First-principles data

## HfF4 (100), ligand transfer F* + SiCl(CH3)3 → Cl* + SiF(CH3)3, which hands Cl to a top Hf atom (originally bonded to 6 F), 1.52 nm² cell
transition-state theory on r²SCAN+rVV10 results
remark: this method missed its lab check on barriers
log10 of the unimolecular rate constant in s⁻¹ at 150 °C, adsorbed state to transition state: 0.7
log10 of the unimolecular rate constant in s⁻¹ at 250 °C, adsorbed state to transition state: 3.0
log10 of the unimolecular rate constant in s⁻¹ at 350 °C, adsorbed state to transition state: 4.5

## biaxially strained (−3.0%) clean Si(001)-(2×1), reaction SiH2Cl2(g) → SiH2Cl* + Cl* (dissociative adsorption; the two halves go to the two atoms of one dimer) at whichever two nearby dimer atoms give the lowest path (bare Si and bare Si), 2.22 nm² cell
transition-state theory on rev-vdW-DF2//r²SCAN+rVV10 results
remark: r2SCAN+rVV10 missed its lab check on barriers
log10 of the rate coefficient in s⁻¹ for crossing the barrier out of the adsorbed state at 800 °C: 11.2
log10 of the rate coefficient in s⁻¹ for crossing the barrier out of the adsorbed state at 1000 °C: 11.3

## α-cristobalite SiO2(101) with 4.9 single silanols per nm², reaction O-InMe2* + NH3 → O-InMe(NH2)* + CH4 (co-reactant's ligand exchange; following O-H* + InMe3 → O-InMe2* + CH4; the grafted In is bonded to one O and one OH of the surface), 1.63 nm² cell
transition-state theory on ωB97M-V//r²SCAN+rVV10 with a CCSD(T) cluster correction results
remark: r2SCAN+rVV10 missed its lab check on barriers
log10 of the rate coefficient in s⁻¹ for crossing the barrier out of the adsorbed state at 400 °C: 2.6

## clean silicon (001) surface with a 2×1 reconstruction, reaction Ge (second layer) + Si (top layer) → Ge (top layer) + Si (second layer) (direct exchange between the top two layers; the two bonded atoms swap places directly, with no adatom or vacancy to help), 2.36 nm² cell
transition-state theory on HSE06-D3(BJ)//r²SCAN+rVV10 results
remark: not checked against measurements; a bare dimer is flat rather than buckled in some state
log10(k/s⁻¹) at 400 °C: 0.6
log10(k/s⁻¹) at 600 °C: 3.6
log10(k/s⁻¹) at 800 °C: 5.4
log10(k/s⁻¹) at 1000 °C: 6.6

## Br-covered Au(111) (0.9 Br atoms per nm² on the terrace), etch step *AuBr + *Br → AuBr2(g) (the Au is an adatom, and takes Br from the terrace), 1.16 nm² cell
transition-state theory on r²SCAN+rVV10 results
remark: not checked against measurements; a higher saddle may lie on the way; the products lie above the transition state
log10(k/s⁻¹) for barrier crossing at 25 °C: 11.3
log10(k/s⁻¹) for barrier crossing at 250 °C: 11.7
log10(k/s⁻¹) for barrier crossing at 600 °C: 11.9

## H-terminated Si0.75Ge0.25(001)-(2×1), reaction H* + H* → H2(g) (recombinative desorption) at the two atoms of one dimer (Si-H and Si-H), 2.41 nm² cell
transition-state theory on HSE06-D3(BJ)//r²SCAN+rVV10 results
remark: r2SCAN+rVV10 missed its lab check on barriers; one random arrangement of the alloy
log10(k/s⁻¹) at 400 °C: -5.8
log10(k/s⁻¹) at 600 °C: -1.4
log10(k/s⁻¹) at 800 °C: 1.4
log10(k/s⁻¹) at 1000 °C: 3.3

## Ge(100)-(2×1), OH + H on every dimer, non-alternating (all OH on the same side of the dimer row), reaction O-H* + MoO2Cl2 → O-MoO2Cl* + HCl (first ligand exchange), 1.28 nm² cell
transition-state theory on rev-vdW-DF2//r²SCAN+rVV10 results
remark: r2SCAN+rVV10 missed its lab check on barriers
log10 of the rate coefficient in s⁻¹ for crossing the barrier out of the adsorbed state at 400 °C: 8.7

## AlN(10-10) passivated with NH2 on Al and H on N, one on each top-layer atom, reaction N-H* + HfCl4 → N-HfCl3* + HCl (first ligand exchange), 0.93 nm² cell
transition-state theory on RPBE//r²SCAN+rVV10 results
remark: r2SCAN+rVV10 missed its lab check on barriers; other bonds change too; the products lie above the transition state
log10 of the rate coefficient in s⁻¹ for crossing the barrier out of the adsorbed state at 100 °C: 2.2
log10 of the rate coefficient in s⁻¹ for crossing the barrier out of the adsorbed state at 200 °C: 4.3
log10 of the rate coefficient in s⁻¹ for crossing the barrier out of the adsorbed state at 300 °C: 5.7
log10 of the rate coefficient in s⁻¹ for crossing the barrier out of the adsorbed state at 400 °C: 6.7

## β-Si3N4(0001) with 6.0 surface NH2 and 6.0 surface NH species per square nanometre, reaction N-AlEt2* + NH3 → N-AlEt(NH2)* + C2H6 (co-reactant's ligand exchange; following N-H* + AlEt3 → N-AlEt2* + C2H6; the grafted Al is bonded to one N and two NH2 of the surface), 1.50 nm² cell
transition-state theory on ωB97M-V//r²SCAN+rVV10 results
remark: r2SCAN+rVV10 missed its lab check on barriers; a higher saddle may lie on the way; a lower path may exist
log10 of the rate coefficient in s⁻¹ for crossing the barrier out of the adsorbed state at 300 °C: -3.3
log10 of the rate coefficient in s⁻¹ for crossing the barrier out of the adsorbed state at 400 °C: -1.0

## amorphous InGaZnO4 with 6.9 OH per nm², reaction O-H* + O-SiH(NMe2)2* → (O)2SiH(NMe2)* + HNMe2 (later ligand exchange; following O-H* + SiH(NMe2)3 → O-SiH(NMe2)2* + HNMe2; the grafted Si is bonded to one O of the surface), 1.16 nm² cell
transition-state theory on r²SCAN+rVV10 results
remark: this method missed its lab check on barriers; may be largely strain; one patch of a glass that a learned potential made
log10(k/s⁻¹) at 100 °C: -4.6
log10(k/s⁻¹) at 200 °C: -0.9
log10(k/s⁻¹) at 300 °C: 1.6
log10(k/s⁻¹) at 400 °C: 3.3

## bare Ru(0001), reaction Me* + H* → CH4 (ligand's removal by adsorbed hydrogen; following CH4 → Me* + H*), 1.01 nm² cell
transition-state theory on RPBE//r²SCAN+rVV10 results
remark: not checked against measurements
log10(k/s⁻¹) at 100 °C: 1.9
log10(k/s⁻¹) at 200 °C: 4.6
log10(k/s⁻¹) at 300 °C: 6.4
log10(k/s⁻¹) at 400 °C: 7.6

## H-terminated In0.25Ga0.75N(0001), reaction Mg(C5H5)2(g) + H* → MgC5H5* + C5H6(g) (exchange with a surface group; the molecule's C atom bonds to the surface group's H atom, and the rest of the molecule stays on the surface) at a surface Ga atom, H on three top atoms in four, 1.11 nm² cell
transition-state theory on r²SCAN+rVV10 results
remark: not checked against measurements; one random arrangement of the alloy; the products lie above the transition state
log10(k/s⁻¹) from an intermediate at 700 °C: 7.1
log10(k/s⁻¹) from an intermediate at 900 °C: 8.1
log10(k/s⁻¹) from an intermediate at 1100 °C: 8.9

## otherwise H-passivated 4H-SiC(0001) surface with bilayer-high steps, reaction CH3* + H* → CH2* + H2(g) (elimination from an adsorbed fragment; the group's H leaves with the other site's H, and its C atom bonds to that site) at an atom of a step's edge and a top atom bonded to it (C-CH3 and Si-H), 2.62 nm² cell
transition-state theory on RPBE//r²SCAN+rVV10 results
remark: not checked against measurements
log10(k/s⁻¹) at 1100 °C: 1.2
log10(k/s⁻¹) at 1350 °C: 3.1
log10(k/s⁻¹) at 1600 °C: 4.5

## GaF3(01-12), fivefold site, ligand transfer F* + AlCl(CH3)2 → CH3* + AlFCl(CH3), which hands CH3 to a top Ga atom (originally bonded to 5 F), 2.01 nm² cell
transition-state theory on r²SCAN+rVV10 results
remark: this method missed its lab check on barriers; the products lie above the transition state
log10 of the unimolecular rate constant in s⁻¹ at 150 °C, adsorbed state to transition state: 7.9
log10 of the unimolecular rate constant in s⁻¹ at 250 °C, adsorbed state to transition state: 8.6
log10 of the unimolecular rate constant in s⁻¹ at 350 °C, adsorbed state to transition state: 9.0

## hydroxylated bixbyite In2O3(111) surface with a bridging OH density of 3.4 nm⁻², reaction O-H* + O-InMe2* → (O)2InMe* + CH4 (later ligand exchange; following O-H* + InMe3 → O-InMe2* + CH4; the grafted In is bonded to one O and one OH of the surface), 1.78 nm² cell
transition-state theory on ωB97M-V//r²SCAN+rVV10 results
remark: r2SCAN+rVV10 missed its lab check on barriers; a lower path may exist
log10(k/s⁻¹) at 100 °C: -8.0
log10(k/s⁻¹) at 200 °C: -3.5
log10(k/s⁻¹) at 300 °C: -0.6
log10(k/s⁻¹) at 400 °C: 1.5

## hydroxylated monoclinic HfO2(-111), with 2.3 terminal OH and 2.3 bridging OH per nm², reaction Mo(CO)6 → Mo(CO)5* + CO (neutral ligand's displacement), 1.31 nm² cell
transition-state theory on rev-vdW-DF2//r²SCAN+rVV10 results
remark: not checked against measurements; a more strongly bound state lies off this path; the barrier may be largely the molecule's release from another site
log10 of the rate coefficient in s⁻¹ for crossing the barrier out of the adsorbed state at 100 °C: -2.7
log10 of the rate coefficient in s⁻¹ for crossing the barrier out of the adsorbed state at 200 °C: 0.6
log10 of the rate coefficient in s⁻¹ for crossing the barrier out of the adsorbed state at 300 °C: 2.7
log10 of the rate coefficient in s⁻¹ for crossing the barrier out of the adsorbed state at 400 °C: 4.2

## biaxially strained (+3.0%) clean Si(001)-(2×1), reaction N (adatom) + Si (top layer) → N (top layer) + Si (adatom) (an adatom's exchange into the top layer), 2.51 nm² cell
transition-state theory on rev-vdW-DF2//r²SCAN+rVV10 results
remark: not checked against measurements; a bare dimer is flat rather than buckled in some state; its electronic state is in doubt; on this stretched face a flat dimer may be lower
log10(k/s⁻¹) at 400 °C: 4.9
log10(k/s⁻¹) at 600 °C: 6.7
log10(k/s⁻¹) at 800 °C: 7.9
log10(k/s⁻¹) at 1000 °C: 8.7

## bare Mo(110), reaction Co(C5H5)(CO)* → Co(C5H5)* + CO* (further dissociation; following CoCp(CO)2 → Co(C5H5)(CO)* + CO*; the grafted Co is bonded to three Mo of the surface), 1.12 nm² cell
transition-state theory on rev-vdW-DF2//r²SCAN+rVV10 results
remark: not checked against measurements; its electronic state is in doubt
log10(k/s⁻¹) at 100 °C: 9.3
log10(k/s⁻¹) at 200 °C: 10.1
log10(k/s⁻¹) at 300 °C: 10.7
log10(k/s⁻¹) at 400 °C: 11.1

## O-covered Pt(111) (3.7 O atoms per nm² on the terrace), etch step *PtO + *O → PtO2(g) (the Pt is an adatom, and takes O from the terrace), 1.07 nm² cell
transition-state theory on RPBE//r²SCAN+rVV10 results
remark: not checked against measurements; its electronic state is in doubt; the path was followed in a higher electronic state; the products lie above the transition state
log10(k/s⁻¹) for barrier crossing at 25 °C: 4.4
log10(k/s⁻¹) for barrier crossing at 250 °C: 8.2
log10(k/s⁻¹) for barrier crossing at 600 °C: 10.2

## clean Si(001)-2×1, with one Sb atom in the nearest like top site that isn't bonded to the site, reaction PH3(g) → PH2* + H* (dissociative adsorption) at the two atoms of one dimer (bare Si and bare Si), 2.36 nm² cell
transition-state theory on RPBE//r²SCAN+rVV10 results
remark: r2SCAN+rVV10 missed its lab check on barriers; the adsorbed state is at another site
log10 of the rate coefficient in s⁻¹ for crossing the barrier out of the adsorbed state at 400 °C: 7.8
log10 of the rate coefficient in s⁻¹ for crossing the barrier out of the adsorbed state at 600 °C: 8.9
log10 of the rate coefficient in s⁻¹ for crossing the barrier out of the adsorbed state at 800 °C: 9.6
log10 of the rate coefficient in s⁻¹ for crossing the barrier out of the adsorbed state at 1000 °C: 10.0

## hydroxylated wurtzite ZnO(0001), with 5.6 bridging OH per nm², reaction O-H* + O-GaEt2* → (O)2GaEt* + C2H6 (later ligand exchange; following O-H* + GaEt3 → O-GaEt2* + C2H6; the grafted Ga is bonded to one O and one OH of the surface), 1.08 nm² cell
transition-state theory on ωB97M-V//r²SCAN+rVV10 results
remark: r2SCAN+rVV10 missed its lab check on barriers; may be largely strain; the polar slab has an unscreened field
log10(k/s⁻¹) at 100 °C: -6.8
log10(k/s⁻¹) at 200 °C: -2.7
log10(k/s⁻¹) at 300 °C: 0.0
log10(k/s⁻¹) at 400 °C: 1.9

## Al0.25Ga0.75N(0001)-2×2, N adatom structure, H-covered, reaction Mg(C5H5)2(g) + H* → MgC5H5* + C5H6(g) (exchange with a surface group; the molecule's C atom bonds to the surface group's H atom, and the rest of the molecule stays on the surface) at a surface N adatom, 1.04 nm² cell
transition-state theory on rev-vdW-DF2//r²SCAN+rVV10 results
remark: not checked against measurements; a higher saddle may lie on the way; one random arrangement of the alloy; the products lie above the transition state; the saddle covers only a later part of the step
common logarithm of the rate constant in s⁻¹ for going from the path's initial state over the barrier at 700 °C: 7.1
common logarithm of the rate constant in s⁻¹ for going from the path's initial state over the barrier at 900 °C: 8.1
common logarithm of the rate constant in s⁻¹ for going from the path's initial state over the barrier at 1100 °C: 8.8

## surface-fluorinated α-Al2O3(0001), 15.3 F nm⁻², ligand transfer F* + SiHCl(CH3)2 → H* + SiFCl(CH3)2, which hands H to a top Al atom (originally bonded to 3 O and 3 F), 1.37 nm² cell
transition-state theory on ωB97M-V//r²SCAN+rVV10 results
remark: r2SCAN+rVV10 missed its lab check on barriers
log10 of the unimolecular rate constant in s⁻¹ at 150 °C, adsorbed state to transition state: -22.2
log10 of the unimolecular rate constant in s⁻¹ at 250 °C, adsorbed state to transition state: -15.6
log10 of the unimolecular rate constant in s⁻¹ at 350 °C, adsorbed state to transition state: -11.0

## amorphous Ta2O5 surface bearing 4.7 OH groups per nm², reaction O-H* + TaCl5 → O-TaCl4* + HCl (first ligand exchange), 1.27 nm² cell
transition-state theory on r²SCAN+rVV10 results
remark: this method missed its lab check on barriers; one patch of a glass that a learned potential made; other bonds change too; the products lie above the transition state
log10 of the rate coefficient in s⁻¹ for crossing the barrier out of the adsorbed state at 100 °C: 7.4
log10 of the rate coefficient in s⁻¹ for crossing the barrier out of the adsorbed state at 200 °C: 8.7
log10 of the rate coefficient in s⁻¹ for crossing the barrier out of the adsorbed state at 300 °C: 9.6
log10 of the rate coefficient in s⁻¹ for crossing the barrier out of the adsorbed state at 400 °C: 10.2